{"formula": "NiAs-type RhBi", "sg": "P63/mmc", "xc": "r²SCAN", "nearest neighbours (Rh–Bi) [Å]": 2.78}
{"formula": "Ba6Ag3Au", "sg": "P2_1/m", "xc": "r²SCAN", "nearest neighbours (Ag–Ag) [Å]": 2.83, "nearest neighbours (Ag–Au) [Å]": 3.15, "nearest neighbours (Ba–Au) [Å]": 3.35, "nearest neighbours (Ba–Ag) [Å]": 3.37}
{"formula": "CrO2", "sg": "Pnma", "xc": "r²SCAN", "nearest neighbours (Cr–O) [Å]": 1.85}
{"formula": "Cu3Fe4V6O24", "sg": "P1", "xc": "r²SCAN+U", "nearest neighbours (V–O) [Å]": 1.64, "nearest neighbours (Cu–O) [Å]": 1.87, "nearest neighbours (Fe–O) [Å]": 1.87}
{"formula": "SrV3O8", "sg": "C2/m", "xc": "r²SCAN+U", "nearest neighbours (V–O) [Å]": 1.65, "nearest neighbours (Sr–O) [Å]": 2.56}
{"formula": "ZrTeS4", "sg": "C2/m", "xc": "r²SCAN+rVV10", "nearest neighbours (Zr–S) [Å]": 2.58, "nearest neighbours (Te–S) [Å]": 2.63}
{"formula": "BiPaSe4", "sg": "P2/m", "xc": "r²SCAN+rVV10", "nearest neighbours (Pa–Se) [Å]": 2.74, "nearest neighbours (Bi–Se) [Å]": 2.93}
{"formula": "Y6Zn23P", "sg": "Fm-3m", "xc": "r²SCAN", "nearest neighbours (Zn–Zn) [Å]": 2.59, "nearest neighbours (Y–P) [Å]": 2.70}
{"formula": "1T-TaSe2", "sg": "P-3m1", "xc": "r²SCAN+rVV10", "nearest neighbours (Ta–Se) [Å]": 2.59}
{"formula": "Sc3ZrN4", "sg": "Cmmm", "xc": "r²SCAN", "nearest neighbours (Zr–N) [Å]": 2.25, "nearest neighbours (Sc–N) [Å]": 2.26}
{"formula": "infinite-layer SrCuO2", "sg": "P4/mmm", "xc": "r²SCAN", "nearest neighbours (Cu–O) [Å]": 1.95, "nearest neighbours (Sr–O) [Å]": 2.61}
{"formula": "CeNiAs", "sg": "P-6m2", "xc": "r²SCAN", "nearest neighbours (Ni–As) [Å]": 2.36, "nearest neighbours (Ce–Ni) [Å]": 3.10}
{"formula": "Zn4TeSe3", "sg": "P-43m", "xc": "r²SCAN+rVV10", "nearest neighbours (Zn–Se) [Å]": 2.46, "nearest neighbours (Zn–Te) [Å]": 2.58}
{"formula": "Ba3NbP3O", "sg": "Pnma", "xc": "r²SCAN+rVV10", "nearest neighbours (Nb–O) [Å]": 1.88, "nearest neighbours (Nb–P) [Å]": 2.38, "nearest neighbours (Ba–O) [Å]": 2.62}
{"formula": "κ-Ga2O3", "sg": "Pna2_1", "xc": "r²SCAN", "nearest neighbours (Ga–O) [Å]": 1.82}
{"formula": "Rb2NpI6", "sg": "R-3", "xc": "r²SCAN+rVV10", "nearest neighbours (Np–I) [Å]": 2.99, "nearest neighbours (Rb–I) [Å]": 3.70}
{"formula": "LaY7O12", "sg": "C2/c", "xc": "r²SCAN", "nearest neighbours (Y–O) [Å]": 2.23, "nearest neighbours (La–O) [Å]": 2.39}
{"formula": "Pd2In3", "sg": "P-3m1", "xc": "r²SCAN", "nearest neighbours (Pd–In) [Å]": 2.74}
{"formula": "NaCrP2Se6", "sg": "C2", "xc": "r²SCAN+rVV10", "nearest neighbours (P–P) [Å]": 2.20, "nearest neighbours (P–Se) [Å]": 2.21, "nearest neighbours (Cr–Se) [Å]": 2.56, "nearest neighbours (Na–Se) [Å]": 2.91}
{"formula": "BiNiTeO6", "sg": "P-31c", "xc": "r²SCAN", "nearest neighbours (Te–O) [Å]": 1.93, "nearest neighbours (Ni–O) [Å]": 1.95, "nearest neighbours (Bi–O) [Å]": 2.37}
{"formula": "Zn2SiO4", "sg": "I-42d", "xc": "r²SCAN", "nearest neighbours (Si–O) [Å]": 1.64, "nearest neighbours (Zn–O) [Å]": 1.96}
{"formula": "perovskite YRuO3", "xc": "r²SCAN", "nearest neighbours (Ru–O) [Å]": 2.02, "nearest neighbours (Y–O) [Å]": 2.24}
{"formula": "Ag3BiCd2O6", "sg": "C2/m", "xc": "r²SCAN", "nearest neighbours (Ag–O) [Å]": 2.07, "nearest neighbours (Bi–O) [Å]": 2.12, "nearest neighbours (Cd–O) [Å]": 2.31}
{"formula": "Ca2GeBr6", "sg": "P-31m", "xc": "r²SCAN+rVV10", "nearest neighbours (Ge–Br) [Å]": 2.82, "nearest neighbours (Ca–Br) [Å]": 2.89}
{"formula": "Sn2P2S6", "sg": "C2/m", "xc": "r²SCAN+rVV10", "nearest neighbours (P–S) [Å]": 2.01, "nearest neighbours (Sn–S) [Å]": 2.74}
{"formula": "Cd4SiS6", "sg": "Cc", "xc": "r²SCAN", "nearest neighbours (Si–S) [Å]": 2.11, "nearest neighbours (Cd–S) [Å]": 2.53}
{"formula": "C4H6Ag2Mo4N6O13", "sg": "P-1", "xc": "r²SCAN+rVV10", "nearest neighbours (N–H) [Å]": 1.04, "nearest neighbours (C–H) [Å]": 1.07, "nearest neighbours (C–N) [Å]": 1.32, "nearest neighbours (O–H) [Å]": 1.64, "nearest neighbours (Mo–O) [Å]": 1.70, "nearest neighbours (Ag–N) [Å]": 2.13}
{"formula": "MgVO3", "sg": "Cmcm", "xc": "r²SCAN+U", "nearest neighbours (V–O) [Å]": 1.65, "nearest neighbours (Mg–O) [Å]": 1.94}
{"formula": "CaYRhPd", "sg": "F-43m", "xc": "r²SCAN", "nearest neighbours (Ca–Pd) [Å]": 2.98, "nearest neighbours (Ca–Rh) [Å]": 2.98, "nearest neighbours (Y–Rh) [Å]": 2.98}
{"formula": "IrTaO4", "sg": "I4_1md", "xc": "r²SCAN", "nearest neighbours (Ta–O) [Å]": 1.92, "nearest neighbours (Ir–O) [Å]": 1.99}
{"formula": "Ti5O9", "sg": "P-1", "xc": "r²SCAN", "nearest neighbours (Ti–O) [Å]": 1.83}
{"formula": "MoCr2MnAl2", "sg": "P4mm", "xc": "r²SCAN", "nearest neighbours (Cr–Cr) [Å]": 2.53, "nearest neighbours (Mo–Mn) [Å]": 2.59, "nearest neighbours (Mn–Al) [Å]": 2.61, "nearest neighbours (Mo–Al) [Å]": 2.68}